Simulation summary

Task: estimate the hybrid DFT (HSE06) result for a complex of a scandium atom occupying an aluminum lattice site and an aluminum vacancy defect in wurtzite AlN (P6₃mc) (charge -1, spin 1, about Cs symmetry, nucleus: Al with 4 N at 1.87 to 1.90 Å, 1.87 Å from the atom with the most spin, mean of 2 alike) (remark: the isotropic part lacks core polarization).
Answer: ²⁷Al principal hyperfine constant Aii (smallest in magnitude) -13.0 MHz, intermediate-magnitude principal value of the ²⁷Al hyperfine tensor -14.7 MHz and ²⁷Al principal hyperfine constant Aii (largest in magnitude) -14.8 MHz

Q: What does hybrid DFT (HSE06) give for a complex of a fluorine atom occupying an oxygen lattice site and a fluorine atom occupying an oxygen lattice site in theta-Al₂O₃ (charge -1, spin 1/2, on the O site with 3 Al at a mean 1.83 Å and the O site with 3 Al at a mean 1.79 Å, about C1 symmetry, nucleus: Al with 5 O at 1.88 to 2.04 Å, 2.86 Å from the atom with the most spin) (remark: the isotropic part lacks core polarization)?
A: The ²⁷Al principal hyperfine constant Aii (smallest in magnitude) is 538 MHz, the intermediate-magnitude principal value of the ²⁷Al hyperfine tensor is 538 MHz and the ²⁷Al principal hyperfine constant Aii (largest in magnitude) is 599 MHz.